Computed values

the reaction MoHCp(CO)3* → MoH(CO)3* + (Cp)* on Mo(110) was studied in r2SCAN+rVV10//rev-vdW-DF2 (remark: this method puts whole depositions too far uphill), where its reaction energy (each species adsorbed separately) equals -0.35 eV. Within ωB97M-V/SMD//B3LYP-D4, Si–N bond cleavage in the silicon nitride cluster model Si(OH)3-NH2 by HF with HCl in aqueous solution (3 further explicit waters, etchant at 1 mol/L, its parts already together, associative path) (remark: this method missed its lab check) is found to have an electronic energy of the reactant complex relative to the separated reactants of -102.5 kJ/mol, an electronic energy of the first transition state relative to the separated reactants (Si-F forms and H transfer) of -88.4 kJ/mol, an electronic energy of the intermediate relative to the separated reactants (adduct) of -145.5 kJ/mol, an electronic energy of the second transition state relative to the separated reactants (Si-N breaks) of -109.7 kJ/mol and an electronic energy of the product complex relative to the separated reactants of -193.0 kJ/mol. Within r2SCAN+rVV10//rev-vdW-DF2, the reaction Rh(hfac)* → Rh(CF3C(O)CC(CF3)O)* + H* on Rh(211) (hfac: hexafluoroacetylacetonate) (remark: the same calculation in rev-vdW-DF2 missed its lab check; the slab's lower magnetic state isn't used) is found to have an activation barrier from the adsorbed reactant of 0.98 eV. Within harmonic transition-state theory on optB88-vdW//rev-vdW-DF2, the reaction Ni(CH3N(CH3)CHCH(CH3)O)* → Ni* + CH3N(CH3)CHCH(CH3)O* on Ni/Si-terminated NiSi(111) (remark: the same calculation in rev-vdW-DF2 missed its lab check on barriers) is found to have a log10 of the forward rate constant in s⁻¹ (200 °C) of 6.2, a log10 of the forward rate constant in s⁻¹ (300 °C) of 7.6, a log10 of the forward rate constant in s⁻¹ (400 °C) of 8.5 and a log10 of the backward rate constant in s⁻¹ (300 °C, per site at unit coverages) of 6.8. Within r²SCAN, LiRuGa2 [Fm-3m] (remark: not checked against measurements) is found to have a product ρλ of resistivity and mean free path (constant mean free path) of 8.77 ×10⁻¹⁶ Ω m². The reaction SiH2(NEt2)2 → SiH(NEt2)2* + H* (SiH2(NEt2)2 = bis(diethylamino)silane) at a full inhibitor layer of (dimethylamino)trimethylsilane (bound by SiMe3(NMe2) → SiC5H14N* + ½ H2; 1.9 per nm²) on bare Ru(0001) (1.57 nm² cell, gas at 10 Pa) was studied in transition-state theory on r2SCAN+rVV10 (remark: not checked against measurements; from a constrained structure, not a true saddle; the inhibitors move aside, over an unknown barrier; the rate leaves out the wait in a deeper state, so may be far too fast; the top may be a constrained point on the way into the layer; with estimated vibrations), where its log10 of the net rate per site in s⁻¹, ignoring competing reactions (150 °C) equals -5.2, its log10 of the net rate per site in s⁻¹, ignoring competing reactions (250 °C) equals -4.8 and its log10 of the net rate per site in s⁻¹, ignoring competing reactions (350 °C) equals -4.4. Within r²SCAN, an O atom (bonded to 2 In, 1 Ga and 1 Zn; to 1 In, 1 Ga and 1 Zn without the defect; 3.25 Å from the defect) at interstitial H (charge +1; as a hydroxyl; nearest metals Ga at 2.3 Å, Ga at 2.3 Å, Zn at 2.7 Å, In at 2.8 Å and Zn at 3.0 Å) in a-In–Ga–Zn–O with cation ratio In:Ga:Zn = 2:1:2 (remark: such values missed their lab check; a learned potential made the glass) is found to have a quadrupole coupling C_Q of ¹⁷O of 2.90 MHz and a field-gradient asymmetry η of 0.44. The etch step (*O)3SiF + HF(g) + H2O(g) → (*O)2SiF2 + *OH + H2O(g) (HF breaking the Si-O back bond, with H2O as the proton's relay) on α-cristobalite SiO2(101) with 4.9 single silanols per nm² (1.63 nm² cell) was studied in r2SCAN+rVV10, where its length of the new Si-F bond in the product equals 1.57 Å and its length of the new O-H bond in the product equals 0.96 Å. Within HISS, V_{Al} in wurtzite AlN [No. 186] (net spin 2 μB at charge -1 and 1 μB at charge -2) is found to have a mass-weighted displacement ΔQ between the charge states (-1/-2) of 1.25 amu^½ Å and a largest displacement of an atom between the charge states (-1/-2) of 0.12 Å. The reaction Ge-H* + BCl3 → Ge-BCl2* + HCl on Ge(100)-(2×1):H with one H per dimer atom (1.28 nm² cell, gas at 10 Pa) was studied in transition-state theory on HSE06-D3(BJ)//r2SCAN+rVV10 (remark: r2SCAN+rVV10 missed its lab check on sticking probabilities; with estimated vibrations), where its log10 of the rate constant of the reaction from the adsorbed state in s⁻¹ (250 °C) equals -0.6. Within PBEsol (partly with r2SCAN force constants) + T-matrix and Boltzmann transport, Nb_{Ga} in wurtzite GaN [No. 186] (charge +2, no free-carrier scattering, 1e20 defects/cm³, averaged over directions) (remark: the same calculation in r2SCAN missed its lab check on dopants that give free carriers; the defect's scattering is probably a little low; from a small supercell, whose images affect the defect strongly) is found to have a lattice thermal conductivity at 300 K (with only the defect's force-constant change) of 149 W/(m K). layered hexagonal (held flat) ZnO with Sr on 25% of the cation sites (stress-free, one quasi-random Zn36Sr12O48 cell) was studied in LDA (remark: not checked against measurements), where its energy relative to the wurtzite phase equals 144.9 meV per formula unit. Within ωB97M-V//ωB97X-D3(BJ), the gas-phase dissociation B(vinyl)Cl2⁺ → B(vinyl)Cl + Cl⁺ (remark: not checked against measurements) is found to have a dissociation energy at 0 K of 8.17 eV. Within r2SCAN+rVV10, acetylacetone (enol) adsorbed on bare Cu(111) (coverage 1.14 per nm², intact) is found to have a shortest bond from adsorbate O to surface Cu of 2.27 Å, a largest change in O-H bond length on adsorption of -0.020 Å and a largest change in C-O bond length on adsorption of 0.017 Å. Within ωB97X-D3(BJ), the activated complex in the gas-phase conversion of WCl5 and Si(OOH)(OSiH3)3 into W(OOSi(OSiH3)3)Cl4 and HCl (doublet path; second reactant: a molecular model of a hydroperoxide; surface modeled: silica) is found to have a magnitude of the imaginary frequency of 760 cm-1, a total Hirshfeld charge on the first reactant's atoms of 0.03 e and a net spin population on the first reactant's atoms of 0.99. MoCl5 adsorbed on a full inhibitor layer of butylphosphonic acid (bound by BuPO3H2 + OH* → PC4H10O3* + H2O; 5.4 per nm²), less one molecule per cell, on amorphous Al2O3 film surface with an areal OH density of 7.2/nm² (1.11 nm² cell) was studied in r2SCAN+rVV10 (remark: one patch of a glass that a learned potential made; the reference layer relaxed to a lower form; the slab has a lower form), where its shortest distance from the molecule's Cl to the surface's H equals 2.21 Å, its shortest distance from the molecule's Mo to an inhibitor's O equals 1.94 Å, its height of the precursor's Mo above the undisturbed layer's top heavy atom equals -2.4 Å and its net Bader charge of the adsorbed molecule equals -0.29 e. Within harmonic transition-state theory on rev-vdW-DF2, the reaction AlH3(N(CH3)3)* → AlH3* + N(CH3)3* on Al/Ni-terminated NiAl(110) precovered with 3.2 CH2CHCH2 per nm² (0.94 nm² cell) (remark: this method missed its lab check on clean surfaces' barriers; only an estimate, as no saddle converged; may be too fast, as any rise to the separated fragments isn't counted) is found to have a log10 of the forward rate constant in s⁻¹ (200 °C) of 9.1, a log10 of the forward rate constant in s⁻¹ (300 °C) of 9.9, a log10 of the forward rate constant in s⁻¹ (400 °C) of 10.5 and a log10 of the reaction probability per collision from the gas (300 °C, if the layer doesn't block it) of 0.0. A Hf atom (bonded to 4 I, and to 2 O of the surface) of intact adsorbed HfI4 on am-HfO2 with a surface OH concentration of 6.7 per nm² (coverage 0.84 per nm²) was studied in r2SCAN+rVV10 (remark: one small patch, and a learned potential made the glass), where its shortest bond length Hf-I equals 2.75 Å, its longest bond length Hf-I equals 2.90 Å, its shortest bond length Hf-O (to the surface) equals 2.12 Å, its longest bond length Hf-O (to the surface) equals 2.13 Å and its height above the adsorbate-free surface's top heavy atom equals 0.5 Å. Within ωB97M(2)//PBE0-D3(BJ), the gas-phase reaction Zr(vinyl)Cl3 → ZrHCl3 + C2H2 (remark: not checked against measurements; the saddle lies below the separated products) is found to have an activation enthalpy at 298 K (one step) of 166.4 kJ/mol. An In atom (bonded to 5 O; 3.77 Å from the defect) at an O vacancy holding one H (charge -1; as H on metal; the missing O was bonded to 3 Ga; nearest metals Ga at 1.4 Å, In at 2.1 Å, Zn at 2.4 Å, Ga at 3.3 Å and Ga at 3.4 Å) in a-In–Ga–Zn–O with cation ratio In:Ga:Zn = 1:3:2 was studied in r²SCAN (remark: such values missed their lab check, which had only other elements; a learned potential made the glass; metals trap two of the electrons, and in HSE06 such forms are almost never as stable as charge +1), where its quadrupole coupling C_Q of ¹¹⁵In equals -299 MHz and its field-gradient asymmetry η equals 0.48. Within r2SCAN+rVV10, Sr-doped wurtzite ZnO with Sr on 8.33% of cation sites (stress-free, one quasi-random Zn44Sr4O48 cell, uniform polarization reversal through the layered hexagonal structure) (remark: this method missed its lab check; real films switch at far lower fields) is found to have an intrinsic coercive field from the path's steepest slope (forward) of 18.3 MV/cm and an intrinsic coercive field from the path's steepest slope (backward) of 18.2 MV/cm. single Cr atom on freestanding GaSe monolayer with one Se vacancy in the top Se layer (where it lands from above) was studied in r2SCAN+rVV10 (remark: this method missed its lab check), where its height above the sheet's mid-plane equals 2.65 Å. the reaction TiI3* → TiI2* + I* on Si/Ti-terminated C54-TiSi2(131) (axes a < b < c) was studied in RPBE//rev-vdW-DF2, where its activation barrier from the adsorbed reactant equals 0.10 eV. An O atom (bonded to 4 In; 3.17 Å from the defect) at an O vacancy (charge 0; the missing O was bonded to 2 In, 1 Ga and 1 Zn; nearest metals In at 1.4 Å, Ga at 1.7 Å, Zn at 2.5 Å, In at 2.5 Å and In at 3.7 Å) in a-In–Ga–Zn–O with cation ratio In:Ga:Zn = 3:1:1 was studied in LAK on r2SCAN geometries (remark: such values missed their lab check; a learned potential made the glass), where its quadrupole coupling C_Q of ¹⁷O equals 4.84 MHz.